compound & symmetry & system & theory & density of states within about 0.4 eV of the Fermi level [states/eV per atom] \\
\hline
AuBa$_8$N$_2$ & P-1, triclinic & point defect P$_{\mathrm{N}}$, 1 in every 6 substituted & DFT-r2SCAN & 0.886 \\